AlN(10-10) passivated with one NH2 group on every outermost Al and one H atom on every outermost N, band of the Si-N stretch of NH bonded to Al and Si (mixed with the skeletal bend at Si bonded to three C and N; bend of NH bonded to three Al; one mode per cell) at the reacting site after the step N-H* + SiMe3(NMe2) → N-SiMe3* + HNMe2, cell area 0.9 nm² by r2SCAN+rVV10 (remark: the product may have lower forms) -> average bond length for the stretching mode 1.734 angstrom, Cartesian interatomic force constant along the bond 19.0 eV/Å², weight of the assigned motion in the band 36 %